Task: estimate the PBEsol result for NaInW₂O₈ (sodium indium tungstate) in P2.
Answer: ΔHf -2.11 eV/atom

Q: What does rVV10 give for Ge₃Si₇ in R3m (remark: doubtful: it includes the strain energy of another functional's geometry)?
A: The ΔHf is 0.03 eV/atom.

Task: estimate the PBE result for Sc₂AlN₃ in P3̄m1.
Answer: ΔHf -1.62 eV/atom

Task: estimate the PBE result for HfWCrC₃ in P3m1.
Answer: ΔHf -0.25 eV/atom